[r2SCAN] Hf2Ta2C3 in C2/m, (31-1) surface: WF = 3.80 eV
[r2SCAN] Sc3AgS(203) slab in Pnma, No. 62: WF = 3.42 eV
[r2SCAN] Y2AgTe(10-14) slab in R-3m, No. 166: WF = 3.41 eV
[r2SCAN] Nb4NiSi(111) slab in P4/mcc, No. 124, non-spin-polarized: WF = 4.07 eV